DFT results

A neutral Ag-site vacancy (VAg) in intermetallic HfRh<sub>2</sub>Ag in P4/mmm, no. 123 (32-atom supercell, referenced to the pure elements) was studied in r2SCAN+SOC, where its defect formation energy equals 1.83 eV.
A neutral C-site vacancy (VC) (next to 1 Hf and 5 Ti) in HfTi<sub>3</sub>C<sub>2</sub>Si<sub>2</sub> in Pm, no. 6 (32-atom supercell, referenced to the pure elements) was studied in rev-vdW-DF2 (remark: doubtful: it includes the strain energy of another functional's geometry), where its defect formation energy equals 2.67 eV.